Computed values

Task: estimate the r²SCAN with HSE06 band edges result for N on O's site in IrP3O9 (P-1) (site 2i at 0.48 0.17 0.23) (remark: further charges may be stable).
Answer: unpaired electron count at charge 0 1 and unpaired electron count at charge -1 0.00

Task: estimate the r²SCAN with HSE06 band edges result for interstitial Zr in Zr2WO4(PO4)2 (Pbcn) (remark: further charges may be stable).
Answer: unpaired electron count at charge +4 0.00, unpaired electron count at charge +3 1 and unpaired electron count at charge +2 2

Q: What does r²SCAN with HSE06 band edges give for a Ga-on-Sn antisite defect in SnGaBaH (P3m1)?
A: The unpaired electron count at charge 0 is 1 and the unpaired electron count at charge -1 is 0.00.

Q: What does r²SCAN with HSE06 band edges give for substitutional O on the P site in Cd$_2$GeP$_4$ (Pnma) (direct coordinates 0.1 0.25 0.96, Wyckoff symbol 4c)?
A: The unpaired electron count at charge +1 is 0.00, the unpaired electron count at charge 0 is 1 and the unpaired electron count at charge -1 is 0.00.

Task: estimate the r²SCAN with HSE06 band edges result for a B self-interstitial in Na$_3$BP$_2$ (P2$_1$/c) (remark: further charges may be stable).
Answer: unpaired electron count at charge +3 0.00, unpaired electron count at charge +1 0.00, unpaired electron count at charge 0 1, unpaired electron count at charge -1 0.00 and unpaired electron count at charge -2 1

Q: What does r²SCAN+rVV10 with HSE06 band edges give for S vacancy in Rb3Ac2BiS6 (C2/m) (site 8j at 0.23 0.34 0.71)?
A: The unpaired electron count at charge +2 is 0.00, the unpaired electron count at charge +1 is 1, the unpaired electron count at charge 0 is 0.00 and the unpaired electron count at charge -2 is 0.00.

Q: What does r²SCAN+rVV10 with HSE06 band edges give for a missing Te atom in Al$_2$Ag$_2$Te$_3$Se (C2) (site 2a: 0 0.71 0)?
A: The unpaired electron count at charge +2 is 0.00, the unpaired electron count at charge 0 is 0.00, the unpaired electron count at charge -1 is 1 and the unpaired electron count at charge -2 is 0.00.

Q: What does r²SCAN with HSE06 band edges give for substitutional N on the O site in α-LaB$_3$O$_6$ (8f lattice site located at 0.11, 0.11, 0.72)?
A: The unpaired electron count at charge +2 is 1, the unpaired electron count at charge +1 is 0.00, the unpaired electron count at charge 0 is 1 and the unpaired electron count at charge -1 is 0.00.

Task: estimate the r²SCAN+rVV10 with HSE06 band edges result for a missing Cl atom in NbLiCl$_6$ (R$\bar{3}$) (remark: further charges may be stable; The perfect crystal gains by a distortion that a defect or a carrier set off in another calculation, so it is probably unstable at 0 K, and these numbers are for the undistorted form).
Answer: unpaired electron count at charge +1 0.00 and unpaired electron count at charge 0 1

Task: estimate the r²SCAN with HSE06 band edges result for substitutional Mg on the La site in AlBeLa$_3$S$_7$ (P6$_3$).
Answer: unpaired electron count at charge +1 0.00, unpaired electron count at charge 0 1 and unpaired electron count at charge -1 0.00

Q: What does r²SCAN with HSE06 band edges give for a Rb self-interstitial in ThRb$_2$F$_6$ (P$\bar{6}$2m) (remark: further charges may be stable)?
A: The unpaired electron count at charge +1 is 0.00 and the unpaired electron count at charge 0 is 1.

Q: What does r²SCAN with HSE06 band edges give for a Si self-interstitial in SrSi$_7$N$_{10}$ (Pc)?
A: The unpaired electron count at charge -4 is 0.00.

Q: What does r²SCAN with HSE06 band edges give for substitutional vanadium on the Mg site in ZnMgSeS (P3m1)?
A: The unpaired electron count at charge +2 is 1, the unpaired electron count at charge +1 is 2 and the unpaired electron count at charge 0 is 3.

Q: What does r²SCAN+rVV10 with HSE06 band edges give for substitutional vanadium on the Cu site in AlHg$_2$CuSe$_4$ (I$\bar{4}$) (remark: further charges may be stable)?
A: The unpaired electron count at charge +2 is 2 and the unpaired electron count at charge +1 is 3.

Q: What does r²SCAN+rVV10 with HSE06 band edges give for substitutional Se on the Sb site in RbSb$_2$ (C2/m) (Wyckoff 4i, at 0.43 0 0.18 in direct coordinates)?
A: The unpaired electron count at charge +1 is 0.00, the unpaired electron count at charge 0 is 1 and the unpaired electron count at charge -1 is 0.00.

Task: estimate the r²SCAN with HSE06 band edges result for a missing Hf atom in TiHfO$_4$ (P2/c).
Answer: unpaired electron count at charge +3 1, unpaired electron count at charge +1 1, unpaired electron count at charge 0 2, unpaired electron count at charge -1 1, unpaired electron count at charge -2 0.00 and unpaired electron count at charge -4 0.00

Q: What does r²SCAN+rVV10 with HSE06 band edges give for interstitial Se in AgCu2TaSe4 (P-42m)?
A: The unpaired electron count at charge +1 is 1, the unpaired electron count at charge 0 is 0.00 and the unpaired electron count at charge -1 is 1.

Task: estimate the r²SCAN+rVV10 with HSE06 band edges result for substitutional Sn on the As site in SbAsTeSe$_2$ (R3m).
Answer: unpaired electron count at charge 0 1 and unpaired electron count at charge -1 0.00

Q: What does r²SCAN with HSE06 band edges give for Ba vacancy in NaBa4Sb3O12 (Im-3m)?
A: The unpaired electron count at charge +2 is 0.00, the unpaired electron count at charge -1 is 1 and the unpaired electron count at charge -2 is 0.00.

Task: estimate the r²SCAN with HSE06 band edges result for F in an interstitial position in ZrO$_2$ (Pca2$_1$).
Answer: unpaired electron count at charge +2 1, unpaired electron count at charge +1 0.00 and unpaired electron count at charge -1 0.00

Q: What does r²SCAN with HSE06 band edges give for substitutional Cl on the O site in ScY$_3$O$_6$ (Ia$\bar{3}$)?
A: The unpaired electron count at charge +1 is 0.00, the unpaired electron count at charge 0 is 1 and the unpaired electron count at charge -1 is 0.00.

Q: What does r²SCAN with HSE06 band edges give for substitutional Fe on the Hf site in Hf$_2$ON$_2$ (I4/mmm)?
A: The unpaired electron count at charge 0 is 4, the unpaired electron count at charge -1 is 5 and the unpaired electron count at charge -2 is 4.

Task: estimate the r²SCAN+rVV10 with HSE06 band edges result for substitutional N on the S site in SiSeS (Cmmm) (remark: further charges may be stable).
Answer: unpaired electron count at charge 0 1 and unpaired electron count at charge -1 0.00

Task: estimate the r²SCAN with HSE06 band edges result for a missing Hf atom in Sr$_7$HfB$_6$O$_{18}$ (R$\bar{3}$) (remark: further charges may be stable).
Answer: unpaired electron count at charge -2 0.00, unpaired electron count at charge -3 1 and unpaired electron count at charge -4 0.00

Task: estimate the r²SCAN with HSE06 band edges result for substitutional Fe on the Zn site in ZnSe.
Answer: unpaired electron count at charge +1 5, unpaired electron count at charge 0 4 and unpaired electron count at charge -1 3

Task: estimate the r²SCAN with HSE06 band edges result for a missing O atom in Mo$_{10}$Ag$_6$O$_{33}$ (P$\bar{1}$) (Wyckoff 2i, at 0.11 0.67 0.02 in direct coordinates) (remark: further charges may be stable).
Answer: unpaired electron count at charge +2 0.00, unpaired electron count at charge +1 1 and unpaired electron count at charge 0 0.00

Q: What does r²SCAN+rVV10 with HSE06 band edges give for substitutional Zr on the Y site in CdYCsSe$_3$ (Cmcm)?
A: The unpaired electron count at charge +1 is 0.00, the unpaired electron count at charge 0 is 1 and the unpaired electron count at charge -1 is 2.

Task: estimate the r²SCAN with HSE06 band edges result for H in an interstitial position in Ti$_4$Lu$_2$O$_{11}$ (C2/c) (remark: further charges may be stable).
Answer: unpaired electron count at charge +1 0.00 and unpaired electron count at charge 0 1

Task: estimate the r²SCAN+rVV10 with HSE06 band edges result for a missing Mg atom in MgPSeS$_2$ (C2/m) (remark: further charges may be stable).
Answer: unpaired electron count at charge +2 0.00, unpaired electron count at charge +1 1, unpaired electron count at charge 0 0.00, unpaired electron count at charge -1 1 and unpaired electron count at charge -2 0.00

Task: estimate the r²SCAN with HSE06 band edges result for substitutional Mn on the Y site in Al$_4$Y$_2$Sr$_6$O$_{15}$ (C2).
Answer: unpaired electron count at charge +1 3, unpaired electron count at charge 0 4 and unpaired electron count at charge -1 5

Q: What does r²SCAN with HSE06 band edges give for substitutional Cl on the O site in post-perovskite MgGeO$_3$ (8f lattice site located at 0, 0.37, 0.56) (remark: further charges may be stable)?
A: The unpaired electron count at charge +1 is 0.00 and the unpaired electron count at charge 0 is 1.

Task: estimate the r²SCAN with HSE06 band edges result for Na on Ca's site in cubic perovskite CsCaF3 (Pm-3m) (remark: further charges may be stable).
Answer: unpaired electron count at charge 0 1 and unpaired electron count at charge -1 0.00